Calculated properties

DFT (PBEsol) run on aluminum segregated at the Ir(111)∥Ti(0001) coincidence interface, Γ = 1/1.02 atoms/nm², 16:13 interface supercell, twisted by 13.9°, Ti lattice strained 2.7% and 2.7% (remark: the same calculation in r2SCAN missed its lab check; an idealized interface, with no sites tried inside the Ti; the interface's composition is only metastable; a lower structure may exist; the conductor would break within itself first) finished: Rice-Wang strengthening energy per solute atom (positive = strengthening, negative = embrittling), solute remaining on the Ir surface = -0.54 eV
rev-vdW-DF2 run on Ta(CH3)2(NH)Cl2* → Ta(CH3)2Cl2* + NH* on TaN(10-11) (ε phase, N-term.) (remark: this method missed its lab check; the barrier may be far too high, as the path may not begin at the reactant's lowest pose; only an estimate, as no saddle converged) finished: Ea from the adsorbed reactant = 0.69 eV
RPBE at r²SCAN's lattice run on sphalerite (ZnS), S(Zn), charge +2, Cs symmetry, local vibrational mode: the 3rd highest of 3 found about its light atoms, mostly of atoms other than the defect's S, in a phonon gap (remark: its lab check passed, but had no case like this; the structure may be metastable in r2SCAN; the ground state's spin is unsure; the defect has a further local mode, which wasn't calculated) finished: harmonic frequency calculated in the 64-atom host supercell with one k-point = 238 cm-1
r²SCAN on r²SCAN+rVV10 geometries run on Si(100)-(2×1), with one F on each dimer atom, O atom (in CO2; bonded to C, and to Si of the surface) of reacted CO2 (inserted into a surface Si-Si bond), coverage 0.85 per nm² (remark: other products may be lower) finished: Bader effective charge of oxygen in the ground state = -1.39 e, Bader charge of O with the core hole (hole charge included) = -0.81 e, gain in QTAIM electron population of the adsorbate due to the core hole (exaggerates the charge transfer) = 0.36
HSE06-D3(BJ)//r²SCAN+rVV10 run on MnCl2 (bulk) (R-3m), etch reaction MnCl2(s) + 2 CH3COOH(g) → Mn(CH3COO)2(g) + 2 HCl(g) (remark: only r2SCAN+rVV10 has a lab check's verdict) finished: overall ΔE per removed atom = 2.81 eV
ωB97M-V//ωB97X-D3(BJ) run on gas-phase EI fragmentation pathway Cr(CO)5(PF3) + e⁻ → [Cr(CO)5]⁺ + PF3 + 2e⁻ (remark: not checked against measurements; far from the other functionals; the double hybrid and the other functionals disagree; a ground state's spin is unsure) finished: thermodynamic energy threshold E_thr at 0 K = 9.10 eV
rev-vdW-DF2 run on O absorbed interstitially just beneath the Ti5Si3(0001) surface with Si/Ti termination, 5 O adatoms per cell (10.4 nm⁻²), the most weakly bound one moved to its preferred site between 2.15 and 4.3 Å deep while the rest remain adsorbed finished: height of the oxygen atom over the uppermost atoms of the pristine surface = -3.86 Å, minimum O–Ti interatomic distance = 2.16 Å, minimum separation between this O and the remaining O adatoms = 4.95 Å, partial charge on O from Bader analysis = -1.37 e
CCSD(T)//ωB97X-D3(BJ) run on gas-phase ligand exchange SiH2F2 + SiH4 → 2 SiH3F (remark: not checked against measurements) finished: molar reaction enthalpy ΔrH at T = 298 K = 27.9 kJ/mol